DFT results

| Formula | Space group | System | Functional | Effective volume of one added potassium atom [Å3] | ΔM_tot of the cell on adding one K atom [μB] |
|---|---|---|---|---|---|
| MgAl6O10 | Cm, monoclinic | K_i | r2SCAN | 22.8 | 0.00 |